Calculated properties

r²SCAN gives BaAuNaSe2 (space group P2/c, monoclinic) an average electron effective mass of 0.47 m_0.